DFT results

Crystal	Symmetry	Case	Theory	Electron effective mass m* [m₀]
orthorhombic BaPbZr2O6	Pmm2, #25	+4.5% [001]/[100] shear strain	PBE	0.67
Mo2STe3	Imm2	-1% biaxial strain in the (010) plane	optB88-vdW	0.68
trigonal MgZnSe2	P3m1, #156	-	optB88-vdW	0.14
monoclinic InGa3Al2N6	Cm, #8	(010) biaxial strain, ε = +3%	SCAN	0.18